Calculated properties

When Zr3Fe2Ir in P4/mmm is calculated with DFT-PBEsol, the magnetic moment is 0.15 μB per atom.

We ran hybrid DFT (HSE06) on Co2NiPt in I4/mmm and found that its magnetic moment is 1.31 μB per atom.

When the (010) face of Cu3NiPt in Imm2 (film 3.5 angstroms in thickness) is calculated with DFT-PBEsol, the magnetic moment is 0.12 μB per atom.

When Fe2Pd6V in Fmmm is calculated with DFT-PBEsol (remark: doubtful), the magnetic moment is 0.60 μB per atom.

We ran DFT (r2SCAN) on the (010) face of HfMnO4 in P2/c (film 5.1 angstroms in thickness) (remark: not the ground state) and found that its magnetic moment is 0.50 μB per atom.

We ran MS0 on the (11-20) face of AgAl4Co2 in R-3m (film 7.0 angstroms in thickness) and found that its magnetic moment is 0.34 μB per atom.

We ran PBEsol+SOC on the (10-10) face of FeGa3Mg2 in P6_3/mmc (film 4.5 angstroms in thickness) and found that its magnetic moment is 0.33 μB per atom.

We ran LAK on IrTi2V in Fm-3m and found that its magnetic moment is 0.49 μB per atom.

When Ba3FeNb2O9 in P-3m1 is calculated with AM05, the magnetic moment is 0.07 μB per atom.

When the (110) face of Al5CoCuPt in P4mm (film 6.0 angstroms in thickness) is calculated with r²SCAN+rVV10 (remark: doubtful: the run may have ended in a false, metastable or unconverged electronic or spin state), the magnetic moment is 0.12 μB per atom.

We ran LDA+U on Br6Ca2Mn in C2/m and found that its magnetic moment is 0.56 μB per atom.

When the (110) face of AlFeHfPt in F-43m (film 6.6 angstroms in thickness) is calculated with DFT-PBEsol (remark: doubtful), the magnetic moment is 0.17 μB per atom.

We ran hybrid DFT (HSE06) on the (100) face of CoGaMn in I4mm (film 4.4 angstroms in thickness) and found that its magnetic moment is 1.98 μB per atom.

We ran vdW-DF2 on CrGaSe3 in Cmc2_1 and found that its magnetic moment is 0.60 μB per atom.

We ran DFT (r2SCAN) on a (11-20) film of Ti2GaN (about 9 Å thick (on the ordered crystal's own axes), with Hf for the outermost Ti) and found that its magnetic moment is 0.07 μB per atom.

We ran DFT (LDA) on the (100) face of Fe2MnNi3 in P4/nmm (film 5.2 angstroms in thickness) and found that its magnetic moment is 1.78 μB per atom.

We ran hybrid DFT (HSE06) on the (110) face of CrGa6La2 in Fm-3m (film 6.3 angstroms in thickness) (remark: not the ground state) and found that its magnetic moment is 0.48 μB per atom.

When Al6CoCu2Ir5 in Pm is calculated with hybrid DFT (HSE06), the magnetic moment is 0.16 μB per atom.

We ran DFT-PBEsol on the (100) face of orthorhombic yttrium nickelate perovskite (film 11.0 angstroms in thickness) and found that its magnetic moment is 0.00 μB per atom.

We ran DFT-PBEsol on FH7O2V4 in P1 and found that its magnetic moment is 0.57 μB per atom.

When the (110) face of CoFe5Ni4 in P4/mmm (film 7.0 angstroms in thickness) is calculated with DFT-PBEsol, the magnetic moment is 1.82 μB per atom.

When an ultrathin sheet of manganese bromide in P6_3mc (2L) is calculated with r²SCAN+rVV10, the magnetic moment is 1.67 μB per atom.

We ran PBEsol+SOC on a (0001) film of Ru2IrO6 (about 8 Å thick ({111} on the underlying cubic axes), with Se for the outermost O) and found that its magnetic moment is 0.32 μB per atom.

When the (010) face of Co2Mn in Cmcm (film 12.7 angstroms in thickness) is calculated with mBEEF (remark: doubtful), the magnetic moment is 2.24 μB per atom.